DFT results

AuCu3-type LaPb3
functional: BEEF-vdW
theoretical density: 9.96 g/cm^3
electronic DOS g(EF): 0.80 per eV per atom